GGA-PBEsol predicts that intermetallic TiAgNiAl (P4mm, No. 99) has a bulk modulus B0 of 136 GPa.